r²SCAN predicts that tetragonal SnTaSrBaO₆ [P4/mmm] (2/2 superlattice) has an electronic density of states near the Fermi level (within about 0.4 eV) of 0.187 states/eV per atom.

GGA-PBEsol gives tetragonal Al₄P₂AsSb [I-4] a mean atomic volume of 23.0 Å³ per atom.